Simulation summary

Compound	Case	Theory	Remark	Result
Ga dangling bond (backed by three As) with added OH near the interface of HfO2 on GaAs(110)	d = 0.9 Å from interface 2 into GaAs, lower GaAs(110)/HfO2 interface	HSE06	one site in one model; the site was built around H, so may be tight; a lower structure may be missing; the passivant also bonds to other atoms; not checked against measurements	passivation reaction energy (negative if exothermic) exchanging atoms with O2 molecules and H2 molecules at a Fermi level at mid-gap of GaAs -3.50 eV; passivation reaction energy (negative if exothermic) from H2O, releasing 1/2 H2, Fermi level at mid-gap of GaAs -0.88 eV
C dangling bond (backed by three Si) with added OH near the interface of Al2O3 on 4H-SiC(0001)	distance from interface 2 1.1 Å, within 4H-SiC, (000-1) C-face in contact with Al2O3	HISS	one site in one model; the site was built around H, so may be tight; a lower structure may be missing; the passivant also bonds to other atoms; its depth differs with its charge; not checked against measurements	passivation reaction energy (negative if exothermic) exchanging atoms with O2 molecules and H2 molecules (Fermi level at mid-gap of 4H-SiC) -2.45 eV; reaction energy of passivation by H2O with 1/2 H2 released (negative if exothermic), E_F at mid-gap of 4H-SiC 0.31 eV